Calculated properties

Formula, System, Method, Remark, Result
interstitial Cl in amorphous In-Ga-Zn oxide (In:Ga:Zn = 5:1:3), mean over sites, r2SCAN + transition-state theory, a learned potential made the glass; not checked against measurements; a lower hop is often missed; one hop doesn't show how mobile it is, "log10 of the lowest-barrier Cl jump rate, s⁻¹, charge state -1, T = 100 °C -6.5; log10 of the lowest-barrier Cl jump rate, s⁻¹, charge state -1, T = 250 °C -0.8; log10 of the lowest-barrier Cl jump rate, s⁻¹, charge state -1, T = 400 °C 2.4"
"O_i defect in amorphous In-Zn oxide, cation ratio In:Zn = 1:1", mean across sites, HISS + transition-state theory with r2SCAN prefactors, a learned potential made the glass; not checked against measurements; it may sooner change its charge at most sites; a lower hop is often missed, "log10 Γ for the lowest-barrier hop of the extra oxide ion, Γ in s⁻¹, q = -2, 100 °C 2.5; log10 Γ for the lowest-barrier hop of the extra oxide ion, Γ in s⁻¹, q = -2, 250 °C 5.4; log10 Γ for the lowest-barrier hop of the extra oxide ion, Γ in s⁻¹, q = -2, 400 °C 7.1"
an O vacancy holding one H in amorphous In-La oxide (In:La = 5:1), mean over sites, HSE06 (relaxed in HSE06) + transition-state theory with r2SCAN prefactors, a learned potential made the glass; not checked against measurements; in r2SCAN it would probably ionise first at some sites, "log10 hopping rate [s⁻¹], easiest (lowest-Ea) H hop among metals, charge +1, 100 °C -17.2; log10 hopping rate [s⁻¹], easiest (lowest-Ea) H hop among metals, charge +1, 250 °C -8.4; log10 hopping rate [s⁻¹], easiest (lowest-Ea) H hop among metals, charge +1, 400 °C -3.5"
"O_i defect in amorphous In-Zn oxide, cation ratio In:Zn = 1:3", mean across sites, r2SCAN + transition-state theory, a learned potential made the glass; not checked against measurements; it may sooner change its charge at most sites; a lower hop is often missed, "log10 of the O-O bond-switching rate per second to another O pair over the lowest barrier, charge 0, T = 100 °C -0.2; log10 of the O-O bond-switching rate per second to another O pair over the lowest barrier, charge 0, T = 250 °C 3.6; log10 of the O-O bond-switching rate per second to another O pair over the lowest barrier, charge 0, T = 400 °C 5.8"
interstitial H in amorphous In-Ga-Zn oxide (In:Ga:Zn = 5:1:6), mean over sites, HSE06 + transition-state theory with r2SCAN prefactors, "a learned potential made the glass; not checked against measurements; leaves out hops that are too fast for the theory, which lowers the mean", "log10 proton-transfer rate constant (s⁻¹) at 400 °C, O–H···O → O···H–O, lowest-barrier hop, q = +1 8.9"
an O vacancy holding one H in amorphous In-Ga-Zn oxide (In:Ga:Zn = 4:2:3), mean over sites, HSE06 + transition-state theory with r2SCAN prefactors, a learned potential made the glass; not checked against measurements; in r2SCAN it would probably ionise first at some sites, "log10 hopping rate [s⁻¹], easiest (lowest-Ea) H hop among metals, charge +1, 100 °C -9.6; log10 hopping rate [s⁻¹], easiest (lowest-Ea) H hop among metals, charge +1, 250 °C -3.0; log10 hopping rate [s⁻¹], easiest (lowest-Ea) H hop among metals, charge +1, 400 °C 0.6"
"H_i defect in amorphous In-Y oxide, cation ratio In:Y = 5:1", mean across sites, r2SCAN + transition-state theory, a learned potential made the glass; not checked against measurements, "log10 proton-transfer rate constant (s⁻¹) at 100 °C, O–H···O → O···H–O, lowest-barrier hop, q = +1 4.9; log10 proton-transfer rate constant (s⁻¹) at 250 °C, O–H···O → O···H–O, lowest-barrier hop, q = +1 7.2"
interstitial molecular O2 in amorphous In-Ga-Zn-O with In:Ga:Zn of 3:2:1, averaged over sites bordering voids, DD-PBE0 + transition-state theory with r2SCAN prefactors, a learned potential made the glass; not checked against measurements; it may sooner change its charge at most sites; a lower hop is often missed; one hop doesn't show how mobile it is, "log10 rate of the lowest-barrier O2 diffusion hop, in s⁻¹, charge state 0, T = 100 °C -14.0; log10 rate of the lowest-barrier O2 diffusion hop, in s⁻¹, charge state 0, T = 250 °C -6.5; log10 rate of the lowest-barrier O2 diffusion hop, in s⁻¹, charge state 0, T = 400 °C -2.4"
Cl on O's site in amorphous Ga-Zn oxide (Ga:Zn = 1:2), mean over sites, r2SCAN + transition-state theory, a learned potential made the glass; not checked against measurements; a lower hop is often missed; one hop doesn't show how mobile it is, "log10 of the lowest-barrier Cl jump rate, s⁻¹, charge state +1, T = 100 °C -10.3; log10 of the lowest-barrier Cl jump rate, s⁻¹, charge state +1, T = 250 °C -3.5; log10 of the lowest-barrier Cl jump rate, s⁻¹, charge state +1, T = 400 °C 0.3"